Simulation summary

- pristine Ru(0001), TiBr4 adsorbed, 1.01 nm² periodic slab model: r2SCAN+rVV10 (remark: the adsorbed molecule has a nearly broken bond) minimum Ti(molecule)–Ru(surface) distance 2.38 Å, minimum Br(molecule)–Ru(surface) distance 2.62 Å, largest Ti-Br bond stretch on adsorption 23 %, Bader net charge of the adsorbate -0.46 e
- silicon, interstitial Zn atom (Zn_i), neutral charge state: DFT-PBEsol (remark: from a small supercell, whose images affect the defect strongly) onsite force constant Φ_ii of the zinc atom along any direction 5.8 eV/Å²